| Compound | Case | Method | Remark | Result |
|---|---|---|---|---|
| a-InGaZnO (In:Ga:Zn = 1:1:2) | O atom (of a hydroxyl; neighbours Zn at 2.03 Å (which has 4 O), Zn at 2.17 Å (3 O), In at 2.22 Å (6 O); H at 0.971 Å; 0.97 Å from the defect) at interstitial H (charge -1; as a hydroxyl; nearest metals Zn at 2.3 Å, Zn at 2.4 Å, In at 2.5 Å, Zn at 2.8 Å and Zn at 3.1 Å) | r2SCAN ΔSCF | a learned potential made the glass; metals trap two of the electrons, and in HSE06 such forms are almost never as stable as charge +1; without the cell's charged background, about 0.2 eV higher per unit of positive charge | ΔE_B(O 1s) with respect to the pristine-film O average 1.05 eV |
| melt-quenched amorphous InGaZnO4 (quench rate 3 K/ps) | hydroxyl's O at interstitial H (charge -1; with two electrons trapped on metals) | LAK ΔSCF on r2SCAN geometries | a learned potential made the glass; without the cell's charged background, about 0.2 eV higher per unit of positive charge; some sites may ionize in a larger cell; some sites aren't minima in HSE06; most sites include a lasting rearrangement of the glass; most sites are probably less stable than at charge +1 | O 1s XPS binding energy shift from the oxygen average of the defect-free film, mean of the 3 sites coordinated to 1 In and 1 Zn 0.31 eV; O 1s XPS binding energy shift from the oxygen average of the defect-free film, mean of the 3 sites coordinated to 1 In and 2 Zn 0.83 eV |
| a-InGaZnO (In:Ga:Zn = 4:2:3) | O atom (neighbours In at 2.10 Å (which has 5 O), Zn at 2.13 Å (4 O), In at 2.13 Å (6 O), In at 2.17 Å (5 O)), defect-free, quenched sample 3 | LAK ΔSCF on r2SCAN geometries | not checked against measurements; a learned potential made the glass | ΔE_B(O 1s) with respect to the pristine-film O average -0.11 eV |
| a-InGaZnO (In:Ga:Zn = 4:1:1) | O atom (neighbours In at 2.14 Å (which has 5 O), In at 2.18 Å (5 O), In at 2.22 Å (4 O), In at 2.23 Å (5 O); 2.48 Å from the defect) at an O vacancy (charge 0; the missing O was bonded to 3 In; nearest metals In at 1.5 Å, In at 1.9 Å, In at 2.9 Å, In at 3.5 Å and In at 3.7 Å) | LAK ΔSCF on r2SCAN geometries | not checked against measurements; a learned potential made the glass; the structure isn't a minimum in HSE06 | ΔE_B(O 1s) with respect to the pristine-film O average 0.08 eV |